Computed values

Crystal  Symmetry  Case  Method  Remark  Result
BaInBi  P3m1  -  HSE06 with spin-orbit coupling  -  minimum direct gap minus fundamental gap from HSE06 with spin-orbit coupling 0.02 eV; Eg(HSE06) − Eg(HSE06+SOC) 0.35 eV
TiAl2Ca3Si3O13F2  No. 2  -  DFT-HSE06  -  calculated E_gap 4.89 eV
cadmium ferrite (CdFe2O4)  -  (100) slab  r2SCAN+U  with the H2O split  E_ads(H2O) on a metal or metalloid ion -1.21 eV; relative energy of adsorption ΔEad(H2O) − ΔEad(NH3) at a surface metal or metalloid ion 0.03 eV
TiHfBa2O6 (100) surface  No. 225  -  r2SCAN+rVV10  -  surface energy per unit area 1.43 J/m^2
AlSmSrO4  No. 107  -  DFT-r2SCAN  -  high-frequency dielectric constant ε∞ (r2SCAN) 3.92
TiS5  No. 63  -  r2SCAN+rVV10  -  magnetic moment per atom 0.00 Bohr magnetons per atom
MgSbO2Cl  No. 11  -  r2SCAN+rVV10  -  crystal density 4.43 g/cm3; energy relative to competing phases 12 meV atom⁻¹; atomisation energy per atom 4.34 eV atom⁻¹
Mg5CuO6 (10-1) surface  No. 12  -  DFT-r2SCAN  -  adsorption energy of the undissociated H2 molecule with the r²SCAN meta-GGA -0.07 eV